Computed values

compound & symmetry & theory & remark & result \\
\hline
In$_{2}$ZnSe$_{2}$S$_{2}$ & P1, #1 & r2SCAN+rVV10 and r2SCAN & signs depend on the cell's orientation & piezoelectric tensor component e$_{31}$ -0.04 C/m²; piezoelectric tensor component e$_{32}$ 0.03 C/m²; piezoelectric tensor component e$_{33}$ 0.00 C/m²; piezoelectric tensor component e$_{34}$ 0.00 C/m²; piezoelectric tensor component e$_{35}$ -0.03 C/m²; piezoelectric tensor component e$_{36}$ 0.29 C/m² \\
In2Se3 & Cc & r2SCAN+rVV10 and r2SCAN & signs depend on the cell's orientation & piezoelectric tensor component e$_{11}$ -0.23 C/m²; piezoelectric tensor component e$_{12}$ 0.20 C/m²; piezoelectric tensor component e$_{13}$ 0.01 C/m²; piezoelectric tensor component e$_{15}$ -0.16 C/m²; piezoelectric tensor component e$_{24}$ -0.03 C/m²; piezoelectric tensor component e$_{26}$ 0.16 C/m² \\
GaBeCuSe$_{3}$ & Cm, #8 & DFT (r2SCAN) & signs depend on the cell's orientation & piezoelectric tensor component e$_{11}$ 0.03 C/m²; piezoelectric tensor component e$_{12}$ -0.07 C/m²; piezoelectric tensor component e$_{13}$ -0.05 C/m²; piezoelectric tensor component e$_{15}$ 0.00 C/m²; piezoelectric tensor component e$_{24}$ 0.17 C/m²; piezoelectric tensor component e$_{26}$ -0.08 C/m² \\
Al2Si2O5(OH)4 & P1 & r2SCAN+rVV10 and r2SCAN & signs depend on the cell's orientation & piezoelectric tensor component e$_{11}$ -0.19 C/m²; piezoelectric tensor component e$_{12}$ 0.19 C/m²; piezoelectric tensor component e$_{13}$ -0.03 C/m²; piezoelectric tensor component e$_{14}$ 0.01 C/m²; piezoelectric tensor component e$_{15}$ 0.09 C/m²; piezoelectric tensor component e$_{16}$ 0.05 C/m² \\
TiOF$_{2}$ & C222$_{1}$, #20 & r2SCAN+rVV10 and r2SCAN & signs depend on the cell's orientation & piezoelectric tensor component e$_{14}$ 0.20 C/m²; piezoelectric tensor component e$_{25}$ 0.64 C/m²; piezoelectric tensor component e$_{36}$ -0.52 C/m² \\
chalcopyrite In$_{0.5}$Al$_{0.5}$As & I$\bar{4}$2d, #122 & r2SCAN+rVV10 and r2SCAN & signs depend on the cell's orientation & piezoelectric tensor component e$_{14}$ -0.02 C/m²; piezoelectric tensor component e$_{36}$ -0.04 C/m² \\
VAlSbO$_{6}$ & P4$_{2}$nm, #102 & r2SCAN+U and HSE06 & signs depend on the cell's orientation & piezoelectric tensor component e$_{15}$ -0.20 C/m²; piezoelectric tensor component e$_{31}$ 0.00 C/m²; piezoelectric tensor component e$_{33}$ 0.27 C/m² \\
WCa$_{2}$O$_{5}$ & C2, #5 & DFT (r2SCAN) & signs depend on the cell's orientation & piezoelectric tensor component e$_{34}$ -0.01 C/m²; piezoelectric tensor component e$_{36}$ -0.04 C/m² \\